When interstitial oxygen close to the interface of a-HfO2 on 1L MoS2 (3.7 Å into the amorphous HfO2 from interface 2, bonded to 1 Hf + 1 O at charge +1, bonded to 3 Hf at charge -2) is calculated with HSE06+D3(BJ) (remark: one site in one model; one charge is only metastable; the glass itself may hold the carrier; the defect moves or rebonds away from this site; its depth differs with its charge; this method missed its lab check; includes rebonding), the unrelaxed +1 → 0 transition level above the valence band of monolayer MoS2 is 1.77 eV, the E_rel (q: +1 → 0, after the vertical transition) is 2.03 eV and the ΔQ between the relaxed geometries of charge states +1 and 0 is 19.3 amu^½ Å.